| formula | space group | case | functional | result |
|---|---|---|---|---|
| CdHgZn2S4 | R3m, #160 | uniaxial strain ∥ [11-20]: -3% | GGA-PBEsol | min. optical phonon freq. at Γ (imag. as negative) 25.56 1/cm |
| Ba4CaTe5 | I4/mmm | - | PBE0 | min. optical phonon freq. at Γ (imag. as negative) 26.79 1/cm |
| La2Pd2PSbO2 | P4mm | on the lattice of La2Pd2PAsO2 | GGA-PBEsol | min. optical phonon freq. at Γ (imag. as negative) 60.98 1/cm |
| In3NO3 | R-3m, #166 | - | r²SCAN | min. optical phonon freq. at Γ (imag. as negative) 74.71 1/cm; average lattice thermal conductivity at 300 K 19.79 W/m-K; in-plane (⊥ c) lattice thermal conductivity at 300 K 18.99 W/m-K; lattice contribution to the c-axis thermal conductivity at 300 K 21.40 W/m-K; direction-averaged lattice contribution to the thermal conductivity at 300 K with every element isotopically pure 19.82 W/m-K |
| LuSbO4 | P21/c, #14 | - | r²SCAN | min. optical phonon freq. at Γ (imag. as negative) 73.83 1/cm; average ε∞ 4.008; mean long-wavelength refractive index 2.002 |
| Zr2TiN3 | Immm, #71 | - | GGA-PBEsol | min. optical phonon freq. at Γ (imag. as negative) 168.1 1/cm; electron-phonon coupling constant λ 0.817; electron MFP at 300 K 3.920 nm |
| Sr3PtO4 | I4/mmm, #139 | - | GGA-PBEsol | min. optical phonon freq. at Γ (imag. as negative) 17.90 1/cm; average ε∞ 5.030; mean long-wavelength refractive index 2.243; optical birefringence (extraordinary minus ordinary) -0.201 |
| BaSbO3 | R3 | - | r²SCAN | min. optical phonon freq. at Γ (imag. as negative) -98.86 1/cm |
| PdNiB2 | Pmn21 | - | PET-OMat-S (machine-learned potential) | min. optical phonon freq. at Γ (imag. as negative) 113.0 1/cm |
| AuPb | P21/m | - | r²SCAN | min. optical phonon freq. at Γ (imag. as negative) 23.59 1/cm |
| CoGaS | Pmn21, #31 | in the IrGaS lattice | PET-OMat-S (machine-learned potential) | min. optical phonon freq. at Γ (imag. as negative) 69.55 1/cm |
| KLaTi2O6 | C2/m, #12 | uniaxial strain ∥ [010]: -2% | r²SCAN | min. optical phonon freq. at Γ (imag. as negative) 45.80 1/cm; average ε∞ 3.506; mean long-wavelength refractive index 1.873 |